Calculated properties

K$_{\mathrm{Ba}}$ in Ba$_2$InO$_6$Os (Fm$\bar{3}$m) (1 out of 6) was studied in r2SCAN (remark: not the ground state), where its cell parameter a equals 8.207 Å, its average distance from the dopant site to its 12 nearest neighbors equals 2.933 Å and its change in cell volume per atom equals -1.056 %.